Calculated properties

With r2SCAN + harmonic transition-state theory, we obtain for He hopping between interstitial positions in IrAl (Pm-3m) (under 1 bar of He, as if the solution stayed dilute and no compound formed) (remark: not checked against measurements; the real crystal is probably full of vacancies, unlike this ideal one) a common logarithm of the permeability coefficient in atoms per metre per second at 100 °C of -76.2, a common logarithm of the permeability coefficient in atoms per metre per second at 400 °C of -34.7 and a common logarithm of the permeability coefficient in atoms per metre per second at 800 °C of -15.4.